Simulation summary

HfO₂ (hafnia) (Pca2₁), defect pair of zirconium at the hafnium position and aluminum at the hafnium position by HSE06 (remark: the host may rearrange around Al_Hf–Zr_Hf(+2); the host may rearrange around Al_Hf(+1)) -> E_bind (positive if bound) for Fermi level at the host's own trapped hole's level 0.07 eV